Co₂PtPd₅ in P4/mmm by PET-OMat-S (machine-learned potential) -> mean atomic volume 14 A^3/atom
GaAl7N8 in P3m1, at 4.5 GPa by PBE0@PBE -> calculated Eg^dir 5.545 eV